Computed values

| Crystal | Symmetry | Case | Functional | Result | lab value |
|---|---|---|---|---|---|
| WReSSe3 | - | sheet | PBEsol | length of lattice vector a 3.168 Å; cell parameter along the b axis 5.647 Å; mean nearest-neighbour (NN) spacing 2.440 Å; height difference Δz between the highest and lowest atoms 3.440 Å; shortest Re–neighbor distance in the first coordination shell 2.356 Å; longest Re bond length in the first coordination shell 2.522 Å | - |
| 4H-Si | P63/mmc | +2% biaxial strain in the (11-20) plane | PBEsol | length of lattice vector a 3.887 Å; c-axis length 12.86 Å; calculated density 2.251 g/cm3; mean nearest-neighbour (NN) spacing 2.366 Å; shortest Si–neighbor distance in the first coordination shell 2.366 Å; longest Si bond length in the first coordination shell 2.409 Å | unstrained Si (4H, P63/mmc): a = 3.84, c = 12.59 Å (single crystal, X-ray diffraction); unstrained Si (phase not stated): density = 2.33 g/cm³ (77 K) |